Calculated properties

compound, case, functional, remark, result
GaN, "Ge-Fe pair (Ge_Ga–Fe_Ga), charge 0, spin 2, about C1 symmetry, nucleus: N with 1 Ge at 1.83 Å, 2 Ga at 1.95 Å and 1 Fe at 2.10 Å, 2.1 Å from the atom with the most spin", HSE06, -, a_iso(¹⁴N) 2.90 MHz; axial part b of the ¹⁴N hyperfine interaction (A∥ = a_iso + 2b) 0.57 MHz; ¹⁴N quadrupole coupling constant e²qQ/h -1.79 MHz; EFG asymmetry (Vxx − Vyy)/Vzz 0.86; spin density integrated over the atom's Voronoi cell 0.048 electrons; PAW-sphere s spin population of the atom 0.004 electrons
AlN, "Ca-Be pair (Ca_Al–Be_Al), charge -1, spin 1/2, about C1 symmetry, nucleus: N with 1 Be at 1.79 Å, 2 Al at 1.90 to 1.92 Å and 1 Ca at 2.21 Å, with the most spin", r2SCAN on HSE06 geometries, in a test radical the isotropic part was over 25% off the all-electron value, a_iso(¹⁴N) 47.9 MHz; axial part b of the ¹⁴N hyperfine interaction (A∥ = a_iso + 2b) 34.7 MHz